## Cu2ZnMnS4 (I-42m)
r²SCAN results
vibrational free energy (50 K): 37 meV/atom
vibrational free energy (100 K): 34 meV/atom
vibrational free energy (200 K): 16 meV/atom
vibrational free energy (298 K): -11 meV/atom
vibrational free energy (600 K): -136 meV/atom
vibrational free energy (1000 K): -361 meV/atom